Simulation summary

Pt3B2 (R-3c) by PBEsol -> energy of formation -0.24 eV per atom
CaO (P6_3/mmc), (10-11) face, 8.3 Å thick by PBEsol -> ionization potential 5.24 eV
Hf5Fe4Ga (P4/mmm) by r2SCAN -> net moment 0.18 μB per atom
VCsI3 (P6_3/mmc), neutral vacant vanadium site, 30-atom supercell, elemental reference states by PBEsol (remark: not the ground state) -> defect formation energy -0.70 eV
AlCa2GeAs (P2_1/m), (010) face, 12.7 Å thick by HSE06 -> theoretical band gap 0.94 eV
Bi3SbO2S4 (Cm) by r2SCAN -> energy of formation -0.69 eV per atom
Ti3NbHfC5 (R3m) by r2SCAN -> density of states within about 0.4 eV of the Fermi level 0.207 states/eV per atom
AlWO4 (C2/m) by PBEsol -> theoretical widest gap near the Fermi level 1.076 eV, theoretical gap between filled and empty levels 1.076 eV
LaNi4Ge2 (I4/mcm), (101) surface, 10.5 Å film by HSE06 -> density of states within about 0.2 eV of the Fermi level 0.443 states/eV per atom
Sn2Ag3Au4 (C2/m) by PBEsol -> lowest optical phonon at the zone centre (negative if imaginary) 40.19 cm⁻¹
FeTi4 (I4/m), (100) face, 3.5 Å thick by LDA (remark: doubtful: it includes the strain energy of another functional's geometry) -> surface energy 2.48 J/m²
ScSe (P-6m2), (11-20) face, 9.0 Å thick by HSE06 (remark: doubtful: it includes the strain energy of another functional's geometry) -> surface energy 0.70 J/m²
PdPS (Pbcn), free-standing 2D crystal, 1-layer-thick film by rVV10 -> ionization potential 5.92 eV
NbMoS4, sheet, under +4% of biaxial strain in its plane by GFN1-xTB (tight binding) -> density of states within about 0.4 eV of the Fermi level 0.752 states/eV per atom
Zn4O3S (I-42m), (100) face, 9.6 Å thick by BLYP -> ionization potential 4.04 eV
ordered Cd0.2Hg0.4Zn0.4S (Cm) by r2SCAN -> mean electron mass 0.12 electron masses
Cd2Fe7MnTa2 (Pm) by HSE06 -> net moment 1.56 μB per atom
BiScMg2O6 (R3), Sb substitutional on Bi, 1-in-4 replacement by r2SCAN -> lattice constant a 5.272 Å, lattice constant c 14.19 Å, mean distance from the doped site to its 6 nearest neighbours 2.010 Å, change in volume per atom -1.176 %
TiV2N (P4/nmm) by SG4 -> density of states within about 0.4 eV of the Fermi level 0.803 states/eV per atom
ordered Cd0.6Zn0.4Se0.2Te0.8 (R3m) by vdW-DF3-opt2 -> theoretical widest gap near the Fermi level 0.337 eV, theoretical gap between filled and empty levels 0.337 eV
In6Au5CuCo3 (P31m), intermediate pair configuration by HISS -> density of states within about 0.4 eV of the Fermi level 0.213 states/eV per atom, spin polarisation near the Fermi level -14.22 %, largest spin moment on one atom 1.999 μB
PbClI (P3m1), free-standing 2D crystal, 4 ML by HSE06 (remark: doubtful) -> ionization potential 6.80 eV
BiLa3Se2 (P-3m1), (10-10) face, 15.2 Å thick by rev-vdW-DF2 -> work function 3.27 eV
PbO2 (Pnnm) by LDA -> theoretical band gap 0.18 eV [lab value: PbO2 (β, P42/mnm): optical gap = 1.7 eV]